compound & symmetry & theory & remark & SnGe5Se3Te3–SnGe5Se3S3 mixing energy (Cm endmembers as reference) [meV per atom] \\
\hline
SnGe5Se3TeS2 & Cm & r2SCAN & doubtful: it includes the strain energy of another functional's geometry & 0.422 \\